Simulation summary

formula, case, functional, remark, result
a-HfO2 with an OH site density of 6.7 sites/nm², "reaction O-[C3H9Si]* + GaCl3 → O-GaCl2* + [C3H9Si]Cl at a full inhibitor layer of (dimethylamino)trimethylsilane (bound by SiMe3(NMe2) + H* → SiC3H9* + C2H7N; 2.5 per nm²), less one molecule per cell,, 1.19 nm² cell, gas at 10 Pa", transition-state theory on r2SCAN+rVV10, not checked against measurements; one patch of a glass that a learned potential made; with estimated vibrations, log10 of the prefactor of the reaction from the adsorbed state in s⁻¹ (250 °C) 13.1
bare TiN(100), "reaction [C2H4S2]H* + Ru(EtCp)2 → [C2H4S2]Ru(EtCp)* + EtCpH (Ru(EtCp)2 = bis(ethylcyclopentadienyl)ruthenium) at a full inhibitor layer of 1,2-ethanedithiol (bound by ethanedithiol → C2H5S2* + ½ H2; 3.4 per nm²), 1.78 nm² cell", r2SCAN+rVV10, not checked against measurements; other bonds change too; the reference layer relaxed to a lower form, reaction energy (from the separated reactants to the adsorbed products) 0.52 eV; reaction energy (from the separated reactants to the separated products) 0.31 eV
"SiO2 (amorphous, 4.1 surface F per nm²)", "bis(cyclopentadienyl)ruthenium adsorbed, 1.45 nm² cell", ωB97M-V//r2SCAN+rVV10, not checked against measurements; one patch of a glass that a learned potential made; the slab has a lower form, molecular adsorption energy (negative if bound) -0.68 eV
bare Ru(0001), "reaction Si(OH)(OtBu)3 → C12H27O4Si* + H* (by O-H scission; Si(OH)(OtBu)3 = tris(tert-butoxy)(hydroxy)silane) at a full inhibitor layer of aniline (bound by aniline → C6H6N* + ½ H2; 1.9 per nm²), less one molecule per cell,, 1.57 nm² cell, gas at 10 Pa", transition-state theory on rev-vdW-DF2//r2SCAN+rVV10, not checked against measurements; an unconfirmed saddle; assumes that the H is carried off; other bonds change too; with estimated vibrations, "log10 of the net rate per site in s⁻¹, ignoring competing reactions (150 °C) 4.2; log10 of the net rate per site in s⁻¹, ignoring competing reactions (250 °C) 4.2; log10 of the net rate per site in s⁻¹, ignoring competing reactions (350 °C) 4.1"
bare (110) face of tungsten, "reaction Hf(NEtMe)4 → Hf(NEtMe)3* + NEtMe* (Hf(NEtMe)4 = tetrakis(ethylmethylamido)hafnium) at a full inhibitor layer of aniline (bound by aniline → C6H6N* + ½ H2; 2.7 per nm²), 1.48 nm² cell, gas at 10 Pa", transition-state theory on r2SCAN+rVV10, "not checked against measurements; from a constrained structure, not a true saddle; the inhibitors move aside, over an unknown barrier; with estimated vibrations", log10 of the prefactor of the reaction from the adsorbed state in s⁻¹ (250 °C) 9.6; log10 of the rate constant of the reaction from the adsorbed state in s⁻¹ (250 °C) -24.7
bare (111) face of copper, "dicarbonyl(cyclopentadienyl)cobalt adsorbed on a full inhibitor layer of acetylacetone (enol) (bound by Hacac → C5H7O2* + ½ H2; 2.7 per nm²), 1.48 nm² cell", rev-vdW-DF2//r2SCAN+rVV10, "not checked against measurements; the inhibitors move aside, over an unknown barrier", molecular adsorption energy (negative if bound) -0.32 eV